Calculated properties

monoclinic ZrO2 (110)/triclinic HfZrO4 (110) [baddeleyite (110)] heterojunction
functional: r2SCAN+rVV10 with HSE06 band edges
ΔEv (ZrO2 relative to HfZrO4): -0.00845 eV
ΔEc (ZrO2 relative to HfZrO4): -0.175 eV

BaTe (100)/RbTmO2 (10-14) heterojunction, lattice match 2
functional: r2SCAN+rVV10 with HSE06 band edges
remark: 4f levels left out
ΔEv (BaTe relative to RbTmO2): 1.22 eV
ΔEc (BaTe relative to RbTmO2): -1.85 eV